At the DD-PBE0 on HSE06 geometries level, a B_C-F_i pair in 4H-silicon carbide (4H polytype, charge +1, spin 1/2, on the quasi-cubic site of C, about Cs symmetry, nucleus: C with 4 Si at 1.89 to 1.90 Å, 3.05 Å from the atom with the most spin, mean of 2 alike) shows a ¹³C Fermi contact term a of 11.3 MHz, a dipolar part of the ¹³C hyperfine interaction, (A∥ − A_iso)/2 of 5.33 MHz and a spin density integrated over the atom's Voronoi cell of 0.049 electrons.
At the r2SCAN on HSE06 geometries level, the As_C defect in cubic diamond (carbon) (charge 0, spin 1/2, about C3v symmetry, nucleus: C with 3 C at 1.52 Å and 1 As at 1.79 Å, 1.79 Å from the atom with the most spin) (remark: the cell is far too small for this state; in a test radical the isotropic part was over 25% off the all-electron value) shows a ¹³C Fermi contact term a of 72.3 MHz and a dipolar part of the ¹³C hyperfine interaction, (A∥ − A_iso)/2 of 1.68 MHz.